Formula	Space group	System	Theory	Remark	Result
CaPd2Sb	Pnma	La-for-Ca substitution (La(Ca)), 1 in 8	MACE-MPA-0 (machine-learned potential)	-	substitution energy -0.52 eV
Mn2Fe2Ni3	I4mm	-	MACE-MPA-0 (machine-learned potential)	-	formation energy -0.01 eV per atom
In5As2Sb3	C2/m	(110) surface, 7.8 Å film	TM	doubtful: it includes the strain energy of another functional's geometry	surface energy 0.44 J/m²
Mn2AlO6	-	thin film exposing the (10-10) face, about 8 Å thick (on the ordered crystal's own axes)	r²SCAN	-	magnetic moment 0.56 μB per atom
Hf5CuZn4	P4/mmm	-	r²SCAN	-	lattice constant a 3.266 Å; lattice constant c 16.37 Å; density 11.58 g/cm³; mean distance to the nearest neighbour 2.826 Å; shortest distance between two atoms 2.799 Å
TaNb2Co9	-	(0001) film, about 12 Å thick (on the ordered crystal's own axes), with Al for the outermost Co	HSE06	-	magnetic moment 0.50 μB per atom
MgHf4N5	I4/m	-	PET-OMat-S (machine-learned potential)	-	elastic constant C44 145.6 GPa; Poisson's ratio (Hill average) 0.221; longitudinal speed of sound in a polycrystal 6.229 km/s; transverse speed of sound in a polycrystal 3.726 km/s; elastic Debye temperature 544.9 K
Na2TiO3(001) surface	C2/c	5.0 Å film	PBEsol	-	ionization energy 4.68 eV